Within transition-state theory on rev-vdW-DF2//r2SCAN+rVV10, the reaction MoO2Cl2 → MoO2Cl* + Cl* at a full inhibitor layer of ethanol (bound by EtOH → C2H5O* + H*; 5.1 per nm²) on bare (001) face of TiSi₂ in the C54 structure (Strukturbericht notation) (10 Pa gas pressure, 1.57 nm² cell) (remark: not checked against measurements; from a constrained structure, not a true saddle; the slab has a lower form; the top may be a constrained point on the way into the layer; with estimated vibrations) is found to have a log10[k(400 °C)/s⁻¹] for the adsorbed precursor state reacting of 8.6.
Within transition-state theory on HSE06-D3(BJ)//r2SCAN+rVV10, bis(dimethylamino)dimethylsilane adsorbed on beta-Si₃N₄ (0001) with 6.0 OH and 6.0 NH groups per nm² (surface cell area 1.50 nm²) (remark: not checked against measurements; the slab has a lower form) is found to have an Arrhenius activation energy for molecular desorption (250 °C) of 0.93 eV, a common logarithm of k_des in s⁻¹ for the molecularly adsorbed species leaving intact at 150 °C of 7.1, a common logarithm of k_des in s⁻¹ for the molecularly adsorbed species leaving intact at 250 °C of 9.3, a common logarithm of k_des in s⁻¹ for the molecularly adsorbed species leaving intact at 350 °C of 10.7 and a common logarithm of k_des in s⁻¹ for the molecularly adsorbed species leaving intact at 450 °C of 11.7.
Within harmonic transition-state theory on rev-vdW-DF2, the surface reaction between Al(CH₃)₂* and WOF₄* giving Al(CH₃)₂F* and WOF₃* on tungsten (110) (remark: this method missed its lab check on barriers; only an estimate, as no saddle converged) is found to have a log10 of the forward rate constant in s⁻¹ at 200 °C, per site at unit coverages of 12.7, a log10 of the forward rate constant in s⁻¹ at 300 °C, per site at unit coverages of 12.7 and a log10 of the forward rate constant in s⁻¹ at 400 °C, per site at unit coverages of 12.7.
Within harmonic transition-state theory on r2SCAN+rVV10//rev-vdW-DF2, the reaction Mo(CH2CHCH2)Cp(CO)* → Mo(CH2CHCH2)(Cp)* + CO* on Mo(111) (remark: the same calculation in rev-vdW-DF2 missed its lab check on barriers; a lower minimum than the products' lies just after the saddle) is found to have a log10 of the reverse rate constant in s⁻¹ at 300 °C, per site at unit coverages of 10.0.
Within optB88-vdW//rev-vdW-DF2, layer of N adatoms on the Si-terminated (111) surface of NiSi₂ (supercell area of 1.15 nm²) (remark: not checked against measurements) is found to have an average formation energy per adsorbed species at 0.9 per square nanometre, relative to N₂ in the gas phase of 0.42 eV.
the aqueous cleavage of the Si-O bond of Si(OH)3-OPO(OH)2 (a cluster model of phosphosilicate glass) by water (helped by H3PO4) (1 M etchant, 3 more waters treated explicitly, associative channel) was studied in PBE0-D3(BJ)/SMD//B3LYP-D4 (remark: this method missed its lab check; the change with temperature is unreliable), where its base-10 logarithm of the per-bond Eyring rate in s⁻¹ at 80 °C and an etchant concentration of 1 mol L⁻¹ equals 4.9 and its base-10 logarithm of the per-bond Eyring rate in s⁻¹ at 160 °C and an etchant concentration of 1 mol L⁻¹ equals 5.7.
Within scalar-relativistic r2SCAN, an isolated pair of neutral Ne and Ni atoms (lowest electronic state found, relative to the separate atoms) (remark: not checked against measurements) is found to have a pair potential V(r) at r = 0.45 Å of 745.3 eV, a pair potential V(r) at r = 0.5 Å of 536.3 eV, a pair potential V(r) at r = 0.6 Å of 297.7 eV, a pair potential V(r) at r = 0.7 Å of 177.4 eV, a pair potential V(r) at r = 0.8 Å of 109.4 eV and a pair potential V(r) at r = 0.9 Å of 67.13 eV.
Within GGA-PBEsol, Si on Mo's site in a stack of monoclinic HfO2(010) between Mo(110) electrodes with 5.6 more O per nm² (at interface 1, in the electrode monolayer next to the oxide, with 9 Mo–defect and 2 O–defect bonds, 9.4×10¹³ cm⁻²) (remark: one site in one model; includes another atom's leaving its site; includes a wider rearrangement of the stack; not checked against measurements) is found to have a formation energy at the electrode's Fermi level (against Si and bcc Mo) of -0.81 eV.
The reaction HfCl4 → HfCl3* + Cl* at a full inhibitor layer of acetic acid (bound by AcOH + OH* → C2H3O2* + H2O; 5.7 per nm²) on wz-CoO(0001) with 5.7 bridging OH nm⁻², as a model of the native oxide on cobalt (surface cell area 1.40 nm²) was studied in rev-vdW-DF2//r2SCAN+rVV10 (remark: not checked against measurements; in the adsorbed product the ligand only bridges to the surface; this method nearly closes the oxide's gap), where its ΔE_rxn (separated reactants → adsorbed products) equals 0.79 eV.
C on O's site in monoclinic ZrO2 (P21/c) (charge +3, spin 1/2, on the O site with 3 Zr at a mean 2.09 Å, about C1 symmetry, nucleus: Zr with 7 O at 2.09 to 2.23 Å, 2.92 Å from the atom with the most spin) was studied in r2SCAN on HSE06 geometries (remark: the isotropic part is numerically unsure by about 3 MHz; the isotropic part lacks core polarization; in a test radical the isotropic part was over 25% off the all-electron value), where its ⁹¹Zr isotropic hyperfine coupling constant equals -7.06 MHz.
Within rev-vdW-DF2, CHCHCHCCHO adsorbed on Cu(111) (remark: this method missed its lab check) is found to have a formation energy referenced to gas-phase CH₄, H₂O and H₂ of 7.37 eV.
Cleavage on the (0001) plane of Ni₂Al₃ (P3̄m1) (D513 structure, cut between atomic planes 1.44 Å apart, with Al outermost on both sides) was studied in RPBE on rescaled r2SCAN geometries (remark: not checked against measurements), where its relaxed W_sep (1×1 cell, total for the two surfaces) equals 3.14 J/m^2, its sum of the unrelaxed surface energies of the two cleavage faces (γ_1 + γ_2) equals 3.22 J/m^2 and its rigid-block cohesive strength estimated at the separation of maximum traction in r2SCAN equals 21.5 GPa.
the reaction SiHBrI(g) + e⁻ → SiHBr⁻(g) + I(g) was studied in B2GP-PLYP-D3(BJ)//ωB97X-D3(BJ) (remark: not checked against measurements), where its thermochemical reaction threshold ΔE(0 K) equals 0.70 eV.
The ligand transfer F* + SiCl2(CH3)2 → Cl* + SiFCl(CH3)2, which hands Cl to a top Si atom (originally bonded to 3 O and 1 F) on a-SiO₂ with 4.1 F/nm² (1.45 nm² supercell) was studied in rev-vdW-DF2//r2SCAN+rVV10 (remark: not checked against measurements; one patch of a glass that a learned potential made), where its adsorption energy before reaction (negative if bound) equals -0.47 eV, its ΔE_rxn (separated reactants → separated products) equals 0.10 eV, its reaction energy from the separated reactants to the adsorbed products, before desorption equals -0.07 eV and its product desorption energy equals 0.16 eV.
Within r2SCAN+rVV10, the reaction Si-O + HF → Si-F + H-O of one molecule with one Si-O bond in amorphous Si₄₀O₄₀N₁₈C₁₀H₁₄ cell representing SiOCN with 11 at.% H (pre-reactive complex, one typical scissile bond (1.62 Å), attack at Si bearing 3 O and 1 N, leaving-group O attached to 2 Si, angle at O of 120°) (remark: the glass is a bond-switching model) is found to have an atoms-in-molecules (AIM) charge on the Si undergoing attack of 3.21 e, a partial charge (Bader) on the leaving O of -1.64 e, an AIM charge on the fluorine atom from the reactant molecule of -0.79 e and a transferred-H Bader charge of 0.76 e.
the gas-phase reaction SiMe3(NC4H8) + H2O → SiMe2(NC4H8)(OH) + CH4 (NC4H8: pyrrolidino) was studied in transition-state theory on ωB97M(2)//PBE0-D3(BJ) (remark: not checked against measurements; the barrier from the reactants' complex may be much higher), where its log10 of the pseudo-first-order rate coefficient (s⁻¹) at 200 °C under 100 Pa of the co-reactant equals -19.3, its log10 of the pseudo-first-order rate coefficient (s⁻¹) at 300 °C under 100 Pa of the co-reactant equals -15.6 and its log10 of the pseudo-first-order rate coefficient (s⁻¹) at 400 °C under 100 Pa of the co-reactant equals -13.0.